Computed values

r2SCAN+rVV10 predicts that the ligand transfer F* + SiBr4 → Br* + SiFBr3, which hands Br to a top Al atom (originally bonded to 3 O and 3 F) on fluorinated α-phase Al2O3(0001) with 15.3 F per square nanometre (1.37 nm² surface cell) has a r(Br-Al) at the TS, bond formed of 2.34 Å, a r(Si-F) at the TS, bond formed of 1.81 Å, a silicon-bromine distance in the transition-state geometry, for the bond that breaks of 2.65 Å, a fluorine-aluminum distance in the transition-state geometry, for the bond that breaks of 1.83 Å and a lower bound on the imaginary frequency of the transition state of 43 cm⁻¹.